Calculated properties

r²SCAN run on YMgPd2Ga2 (P-3m1, #164) finished: ħω_p = 5.97 eV, root-mean-square Fermi velocity = 7.40 ×10⁵ m/s, product of electrical resistivity ρ and carrier mean free path λ = 10.8 ×10⁻¹⁶ Ω m², minimum unscreened plasma frequency = 5.07 eV, largest principal value of ω_p = 6.37 eV, resistivity × MFP along the best axis = 9.71 ×10⁻¹⁶ Ω m²
r2SCAN+rVV10 run on PtRhTe6 (R-3) finished: ħω_p = 3.81 eV, root-mean-square Fermi velocity = 5.77 ×10⁵ m/s, product of electrical resistivity ρ and carrier mean free path λ = 20.9 ×10⁻¹⁶ Ω m², minimum unscreened plasma frequency = 3.16 eV, largest principal value of ω_p = 4.86 eV, resistivity × MFP along the best axis = 13.7 ×10⁻¹⁶ Ω m²
r²SCAN run on AgCrTaS4 (Imma) finished: ħω_p = 2.47 eV, root-mean-square Fermi velocity = 3.57 ×10⁵ m/s, product of electrical resistivity ρ and carrier mean free path λ = 30.7 ×10⁻¹⁶ Ω m², minimum unscreened plasma frequency = 1.88 eV, largest principal value of ω_p = 3.22 eV, resistivity × MFP along the best axis = 20.2 ×10⁻¹⁶ Ω m²
r²SCAN run on La2PtSi3 (P6/mmm, #191) finished: ħω_p = 2.98 eV, root-mean-square Fermi velocity = 3.95 ×10⁵ m/s, product of electrical resistivity ρ and carrier mean free path λ = 22.6 ×10⁻¹⁶ Ω m², minimum unscreened plasma frequency = 2.91 eV, largest principal value of ω_p = 3.12 eV, resistivity × MFP along the best axis = 20.4 ×10⁻¹⁶ Ω m²
r²SCAN run on HfGaGe (Cmcm, #63) finished: ħω_p = 5.19 eV, root-mean-square Fermi velocity = 7.19 ×10⁵ m/s, product of electrical resistivity ρ and carrier mean free path λ = 14.0 ×10⁻¹⁶ Ω m², minimum unscreened plasma frequency = 4.12 eV, largest principal value of ω_p = 5.71 eV, resistivity × MFP along the best axis = 11.2 ×10⁻¹⁶ Ω m²
r²SCAN run on V4SnGeC2 (P-6m2, #187) finished: ħω_p = 3.86 eV, root-mean-square Fermi velocity = 3.55 ×10⁵ m/s, product of electrical resistivity ρ and carrier mean free path λ = 12.8 ×10⁻¹⁶ Ω m², minimum unscreened plasma frequency = 2.47 eV, largest principal value of ω_p = 4.40 eV, resistivity × MFP along the best axis = 9.85 ×10⁻¹⁶ Ω m²
r²SCAN run on AcCuO3 (Pm-3m) finished: ħω_p = 0.57 eV, root-mean-square Fermi velocity = 1.75 ×10⁵ m/s, product of electrical resistivity ρ and carrier mean free path λ = 289 ×10⁻¹⁶ Ω m²
r²SCAN run on Hf3ZrN (Pm-3m, #221) finished: ħω_p = 4.30 eV, root-mean-square Fermi velocity = 3.99 ×10⁵ m/s, product of electrical resistivity ρ and carrier mean free path λ = 11.3 ×10⁻¹⁶ Ω m²